Simulation summary

AM05 run on Sr2ZrTiO6 [P4mm] finished: theoretical Eg (direct) = 2.291 eV
PBE run on MoP [P-6m2], +2.25% shear strain between [1-100] and [11-20] finished: lowest ω_opt(Γ) (< 0 if imaginary) = 393.1 cm-1